Calculated properties

When oxygen vacancy near the Al$_2$O$_3$/In$_{0.5}$Ga$_{0.5}$As(110) interface (5.5 Å into the amorphous Al2O3 from interface 2, the lower (110) face of In0.5Ga0.5As against Al2O3, at a site bonded to 3 Al) is calculated with DFT-r2SCAN (remark: one site in one model; shallow levels aren't counted), the charge state with the lowest formation energy at every Fermi level in the In$_{0.5}$Ga$_{0.5}$As gap is 0.00 e.